First-principles data

tetragonal BiF4Na (space group I4_1/amd, no. 141) | SevenNet-l3i5 (machine-learned potential) | ΔEf -2.64 eV per atom
cubic AgLuMg2 (space group F-43m, no. 216) | r²SCAN | ΔEf -0.14 eV per atom